Simulation summary

crystal  symmetry  case  experiment  theory  remark  ionization potential [eV]
zinc-blende magnesia (1 1 0) surface  -  9.8 Å thick film  MgO (Fm-3m): ionisation energy = 6.7 eV (MIES)  HSE06@PBE  -  6.9
BiSbTe3  #11  nanosheet, number of layers: 2  -  GGA-PBEsol  -  4.9
ordered Hf0.5Zr0.5NI  #160  nanosheet, layer count 1  -  r2SCAN+rVV10  doubtful  5.3
SSb2Te2 (0 1 0) surface  #12  8.3 Å thick film  -  GGA-PBE  doubtful: the cells may differ in a second way, such as a distortion that only some of them made, so their differences needn't come from the stated change  5.0
AsBaFe2P (1 0 0) surface  #107  3.9 Å thick film  -  RPBE  doubtful  3.9
BN  P-6m2  sheet, 1 layer  -  HSE06@PBE  -  6.6
HfSe8Sn3  #164  nanosheet, number of layers: 3  -  optB88-vdW  -  6.2
PbI2  Cmce  sheet, 3 layers  -  rev-vdW-DF2  -  6.3
Ga2TeSe  P-3m1  sheet, 3 layers  -  vdW-DF-cx  doubtful  5.2
barium chloride  -  (10-10) thin film, approximately 14 Å thick, with Br on the outermost Cl sites  -  HSE06@PBE  -  7.8
SrCaOsH6  F-43m  (110) surface, 5.2 Å film  -  r2SCAN meta-GGA  -  3.9
B4N3P (0 1 0) surface  #8  3.9 Å thick film  -  GGA-PBEsol  -  5.4
MgCd3ZnTe5  R3m  (11-20) surface, 6.8 Å film  -  PBEsol+D3(BJ)  -  5.3
germanium monotelluride  -  (11-20) thin film, approximately 8 Å thick, with Sn on the outermost Ge sites  -  HSE06 hybrid DFT  doubtful: the step to a band edge, which was taken from another method's bands, may not hold here  4.3
Cl6PbTi  #146  nanosheet, number of layers: 2  -  rev-vdW-DF2  doubtful: the cells may differ in a second way, such as a distortion that only some of them made, so their differences needn't come from the stated change  7.9
ordered PtS0.5Se1.5  #10  nanosheet, number of layers: 2  -  rev-vdW-DF2  -  4.7